Simulation summary

CH2C(O)CHCC(ads) on Ru(10-11) / rev-vdW-DF2 / Bader charge on the adsorbate (net) -1.28 e / work function shift on adsorption at 1 adsorbate per 0.93 nm² -0.25 eV / ω_max of the adsorbate (harmonic) 3055 cm^-1
atomic Cl adsorbed on bare tetragonal W2N(001), of the β-Mo2N type, coverage 0.68 per nm² / r2SCAN+rVV10 (remark: the surface is metastable, as it has a lower form) / Bader charge on the adsorbate (net, positive for electron loss) -0.65 e / ΔWF on adsorption 0.15 eV / absolute net spin population of the adsorbate from Hirshfeld analysis 0.00 μ_B
H2 adsorbed on Mo(321) precovered with 16.2 Si per nm², 1.11 nm² cell / rev-vdW-DF2 / Bader charge on the adsorbate (net) -0.02 e / adsorption-induced work function shift Δφ 0.00 eV / ω_max of the adsorbate (harmonic) 4241 cm^-1
CH3C(O)NC adsorbed on Ir(111) / rev-vdW-DF2 / Bader charge on the adsorbate (net) -0.57 e / work function shift on adsorption at 1 adsorbate per 1.03 nm² -0.58 eV / ω_max of the adsorbate (harmonic) 3073 cm^-1
H2S-adsorbed hydroxylated anatase TiO2 (001) surface, 4.7 terminal OH groups/nm², associative (non-dissociative) adsorption at 0.78 nm⁻² / r2SCAN+rVV10 (remark: the real surface's reconstruction is left out) / Bader charge on the adsorbate (net, positive for electron loss) 0.06 e / ΔE_vac on adsorption 0.10 eV
CCHCC(ads) on Rh(211) / rev-vdW-DF2 / Bader charge on the adsorbate (net) -0.90 e / work function shift on adsorption at 1 adsorbate per 1.07 nm² -0.08 eV / ω_max of the adsorbate (harmonic) 2991 cm^-1
dicobalt hexacarbonyl tert-butylacetylene adsorbed on Si(111), with one H on each top Si atom, associative (non-dissociative) adsorption at 0.87 nm⁻² / r2SCAN+rVV10 / Bader charge on the adsorbate (net, positive for electron loss) -0.05 e / ΔE_vac on adsorption 0.22 eV
SiMe3(NEt2) adsorbed on bare θ-TaN(0001), ending in Ta, associative (non-dissociative) adsorption at 1.12 nm⁻² / r2SCAN+rVV10 (remark: the surface is metastable, as it has a lower form; at best metastable, as a reacted form is lower in r2SCAN+rVV10) / Bader charge on the adsorbate (net, positive for electron loss) -0.22 e / ΔWF on adsorption -1.99 eV
SiH2Cl2 adsorbed on 4H-SiC(0001), with one OH on each top Si atom, coverage 1.02 per nm², intact / r2SCAN+rVV10 (remark: an idealized termination) / Bader charge on the adsorbate (net, positive for electron loss) 0.01 e / ΔE_vac on adsorption -0.11 eV
EtSH adsorbed on β-Si3N4(0001) with 6.0 NH2 and 6.0 NH per nm², associative (non-dissociative) adsorption at 0.67 nm⁻² / r2SCAN+rVV10 / Bader charge on the adsorbate (net, positive for electron loss) -0.01 e / ΔE_vac on adsorption -0.01 eV
Zr(NMe2)4 adsorbed on bare NiSi(010), in the setting Pnma, whose b is the shortest axis, associative (non-dissociative) adsorption at 0.44 nm⁻² / r2SCAN+rVV10 (remark: partly dissociated, with a bond stretched by over 18%; the thin slab distorts; the surface is metastable, as it has a lower form) / Bader charge on the adsorbate (net, positive for electron loss) -0.35 e / ΔWF on adsorption -0.98 eV
clean TiN(100) with adsorbed B2H6, associative (non-dissociative) adsorption at 0.86 nm⁻² / r2SCAN+rVV10 / Bader charge on the adsorbate (net, positive for electron loss) -0.14 e / ΔWF on adsorption 0.00 eV
cyclo[C(CHC)CHCHCHCH] adsorbed on Ni(111) / rev-vdW-DF2 / Bader charge on the adsorbate (net) -0.73 e / work function shift on adsorption at 1 adsorbate per 0.85 nm² -1.05 eV / ω_max of the adsorbate (harmonic) 3096 cm^-1
ZnEt2 adsorbed on AlN(0001), with NH2 on three in four of the top Al atoms and NH3 on the rest, associative (non-dissociative) adsorption at 1.00 nm⁻² / r2SCAN+rVV10 (remark: the slab has an unscreened polarization field) / Bader charge on the adsorbate (net, positive for electron loss) -0.03 e / ΔE_vac on adsorption 0.30 eV
acetylacetone (enol) adsorbed on amorphous HfO2 with 6.7 OH per nm², associative (non-dissociative) adsorption at 0.84 nm⁻² / r2SCAN+rVV10 (remark: one small patch, and a learned potential made the glass) / Bader charge on the adsorbate (net, positive for electron loss) 0.01 e / ΔE_vac on adsorption -0.46 eV
CF4 on clean Si0.5Ge0.5(100)-p(2×2) with buckled dimers, associative (non-dissociative) adsorption at 0.82 nm⁻² / r2SCAN+rVV10 (remark: one random arrangement of the alloy) / Bader charge on the adsorbate (net, positive for electron loss) -0.04 e / ΔE_vac on adsorption -0.07 eV
Ni(tmeda)Cl adsorbed on Ni-terminated δ-Ni2Si(100) (axes b < a < c), tmeda: tetramethylethylenediamine / rev-vdW-DF2 (remark: some starts fell apart, so it may be short-lived) / Bader charge on the adsorbate (net) -0.21 e / work function shift on adsorption at 1 adsorbate per 1.57 nm² -1.18 eV / ω_max of the adsorbate (harmonic) 3054 cm^-1
SiMe2(NMe2)2 adsorbed on amorphous SiO2 with 4.1 F per nm², associative (non-dissociative) adsorption at 0.69 nm⁻² / r2SCAN+rVV10 (remark: one small patch, and a learned potential made the glass; the surface is metastable, as it has a lower form) / Bader charge on the adsorbate (net, positive for electron loss) 0.04 e / ΔE_vac on adsorption -0.16 eV
CO on clean Pd(111), associative (non-dissociative) adsorption at 0.95 nm⁻² / r2SCAN+rVV10 / Bader charge on the adsorbate (net, positive for electron loss) -0.23 e / ΔWF on adsorption 0.28 eV
CCHCHCHC on CsCl-type RuSi(110) terminated by both Ru and Si / rev-vdW-DF2 / Bader charge on the adsorbate (net) -2.03 e / work function shift on adsorption at 1 adsorbate per 0.97 nm² -0.46 eV / ω_max of the adsorbate (harmonic) 3064 cm^-1
CH2* on Si-terminated CoSi2(111) precovered with 16.1 Si*/nm², surface cell area 1.12 nm² / rev-vdW-DF2 / Bader charge on the adsorbate (net) -1.07 e / adsorption-induced work function shift Δφ -0.40 eV / ω_max of the adsorbate (harmonic) 3012 cm^-1
SiH2 adsorbate on the silicon-terminated (112) face of tetragonal-phase MoSi2 / rev-vdW-DF2 / Bader charge on the adsorbate (net) 0.16 e / work function shift on adsorption at 1 adsorbate per 1.24 nm² 0.03 eV / ω_max of the adsorbate (harmonic) 2124 cm^-1
Zr(NMe2)4 adsorbed on amorphous Al2O3 with 7.2 F per nm², associative (non-dissociative) adsorption at 0.45 nm⁻² / r2SCAN+rVV10 (remark: one small patch, and a learned potential made the glass; the surface is metastable, as it has a lower form; a bond of the surface opens) / Bader charge on the adsorbate (net, positive for electron loss) 0.11 e / ΔE_vac on adsorption -1.15 eV